Q: What does r²SCAN give for a neutral Ti-on-Ta antisite in Ti3TaWC5 in R3m (40-atom cell)?
A: The mean outward shift of the defect site's first shell of neighbours is -0.015 Å and the largest shift of a host atom is 0.021 Å.

Q: What does TM give for the TaMo₈ (110) surface in I4/mmm (t_film = 13.3 Å) (remark: doubtful: it includes the strain energy of another functional's geometry)?
A: The surface energy is 3.4 J/m2.

Task: estimate the r²SCAN result for the In₈GaBi₂ (001) surface in Immm (t_film = 8.1 Å).
Answer: surface energy 0.5 J/m2

Q: What does HSE12 give for the La₂PtAl (112̄0) surface in R3m (t_film = 11.3 Å)?
A: The work function is 3.3 eV.

Q: What does HSE give for the Sc₂Rh₄ZnSn (101̄0) surface in R3̄m (t_film = 6.4 Å) (remark: doubtful: it includes the strain energy of another functional's geometry)?
A: The surface energy is 2.0 J/m2.

Task: estimate the r²SCAN result for the Mg₄Zr₅ (100) surface in I4/mmm (t_film = 14.1 Å).
Answer: work function 3.3 eV

Q: What does HSE give for neutral Ta on the Fe site (Ta_Fe) in Ta₂Fe₃Co in R3̄m (cell size N_atoms = 24)?
A: The density of states within about 0.4 eV of the Fermi level is 0.552 states/eV per atom, the spin polarisation near the Fermi level is 46.88 %, the net spin moment of the cell is 38.66 μB and the largest spin moment on one atom is 3.100 μB.

Task: estimate the rev-vdW-DF2 result for Sb-site Sn (Sn_Sb) (site 1 of 2) in Pd₁₂InSb₃ in P4/mmm (substituted fraction x = 1/6).
Answer: density of states within about 0.4 eV of the Fermi level 0.410 states/eV per atom